First-principles data

PBEsol predicts that intermetallic Ti3Co2Ni3 (P-62m) has an enthalpy of formation of -0.35 eV/atom.
OFR2 predicts that intermetallic La5YAu4Li2 (I4mm) (remark: doubtful: it includes the strain energy of another functional's geometry) has an enthalpy of formation of -0.51 eV/atom.
r2SCAN+SOC gives C1 Hf2 N3 Ti2 (Cmmm) an enthalpy of formation of -1.71 eV/atom.
r2SCAN+rVV10 predicts that S5 Te1 Ti1 V2 (P3m1) has an enthalpy of formation of -1.09 eV/atom.
r2SCAN+SOC gives intermetallic SrLa2Al2 (Cmmm) (remark: doubtful: it includes the strain energy of another functional's geometry) an enthalpy of formation of -0.29 eV/atom.
WC gives Hf1 S3 Se1 Zr1 (Pm) (remark: doubtful: it includes the strain energy of another functional's geometry) an enthalpy of formation of -1.54 eV/atom.
rev-vdW-DF2 predicts that P4 Si3 (P31c) (remark: doubtful: it includes the strain energy of another functional's geometry) has an enthalpy of formation of 0.00 eV/atom.
r2SCAN+D3(BJ)-ATM predicts that the strontium tantalum niobium fluoride Sr2TaNbF14 (Pm) has an enthalpy of formation of -3.79 eV/atom.
SevenNet-l3i5 (machine-learned potential) gives the potassium lithium oxide K3LiO2 (Ibam) an enthalpy of formation of -1.17 eV/atom.
HSE06 predicts that Ca2AuCu (Amm2) (remark: doubtful: it includes the strain energy of another functional's geometry) has an enthalpy of formation of -0.45 eV/atom.
r²SCAN gives half-Heusler ScAuPb an enthalpy of formation of -0.68 eV/atom.
HSE06 gives Mg4 S2 Se1 Te1 (Cm) an enthalpy of formation of -1.33 eV/atom.
PBEsol gives Ge1 Ir1 Si1 Ti1 (Cmmm) an enthalpy of formation of -0.44 eV/atom.
PBEsol predicts that the ruthenium copper phosphide RuCuP (F-43m) has an enthalpy of formation of -0.28 eV/atom.
r²SCAN predicts that the rubidium potassium platinum fluoride RbKPtF6 (P312) has an enthalpy of formation of -2.33 eV/atom.
r²SCAN gives Cd3 Hg1 S2 Te2 (R3m) an enthalpy of formation of -0.53 eV/atom.
SCAN predicts that Cs2 S3 Te1 Y2 (P3m1) has an enthalpy of formation of -2.02 eV/atom.
r²SCAN gives intermetallic ScPtPd2 (P4/mmm) an enthalpy of formation of -0.97 eV/atom.
OFR2 predicts that C1 N1 Ta1 V3 (Cm) (remark: doubtful: it includes the strain energy of another functional's geometry) has an enthalpy of formation of -0.80 eV/atom.
LAK predicts that Ba3Sr3S2Se4 (C2) (remark: doubtful: it includes the strain energy of another functional's geometry) has an enthalpy of formation of -2.34 eV/atom.
PBEsol gives C1 Cr1 N2 Nb2 (Immm) an enthalpy of formation of -0.76 eV/atom.
PBEsol gives CdTaN2 (I41/amd) an enthalpy of formation of -0.20 eV/atom.
r²SCAN gives the zirconium titanium vanadium sulfide ZrTiVS6 (P3m1) (remark: doubtful: it includes the strain energy of another functional's geometry) an enthalpy of formation of -1.41 eV/atom.
PBEsol gives the magnesium titanium oxide MgTi2O4 (Cmcm) an enthalpy of formation of -2.92 eV/atom.